DFT results

Crystal  Symmetry  Case  Functional  Result
L12 VPd₃  -  -  r2SCAN+rVV10  average DOS within approximately ±0.4 eV of the Fermi level 0.965 states/eV per atom; spin polarization near the Fermi level 59.18 %; maximum site-projected spin moment 1.599 μ_B
Nb₇Ru₆B₈  P6/m  Ga_B (6-fold site), 1 out of 16  hybrid DFT (HSE06)  average DOS within approximately ±0.4 eV of the Fermi level 0.301 states/eV per atom